[HSE06] Mn₁₃Fe₃ (Amm2, #38), +2.4% biaxial strain parallel to (100), zero out-of-plane strain: computed band gap = 0.00 eV
[r²SCAN] InGa₃BAs₅ (R3m, #160): volume = 22.1 Å³/atom
[rVV10] CoSCl (C2/m): hole mass (harmonic mean over directions) = 1.996 m_e
[vdW-DF3-opt1] ordered NiGe₀.₅Si₀.₅ (P2₁, #4): density of states within about 0.2 eV of the Fermi level = 0.381 states/eV per atom